crystal	symmetry	system	method	remark	result
ZnCoSr₂O₂Se₂	P3m1	-1.5% strain along [112̄0], no Poisson relaxation	r2SCAN	not the ground state; without LO-TO splitting	highest phonon wavenumber at q = 0 (without LO–TO splitting) 635 cm⁻¹
LiAu₃Y₄	P4/mmm	biaxially strained by +2.4% in the (001) plane	r2SCAN	-	lattice strain Δd/d0 of the (001) planes -2.022 %